Calculated properties

We ran r2SCAN with semicore states on an O atom (bonded to 1 In and 2 Ga at 1.85 to 2.10 Å) in melt-quenched amorphous InGaZnO₄ (quench rate 3 K/ps) (defect-free, melt-quenched sample 2) (remark: such values missed their lab check; a learned potential made the glass) and found that its quadrupole coupling C_Q of ¹⁷O is 6.07 MHz.